DFT results

Compound & Symmetry & Functional & Result \\
\hline
SrPt3In2 & No. 191 & DFT-r2SCAN & magnitude of the In quadrupole coupling constant 257 MHz; highest In NQR frequency 42.8 MHz \\
CsGdFeO3 & No. 11 & r2SCAN+U & electron effective mass along [010] 1.6 m0; m_e* (15° from [100]) 2.1 m0; effective electron mass at 15° to the ab-plane normal 2.4 m0 \\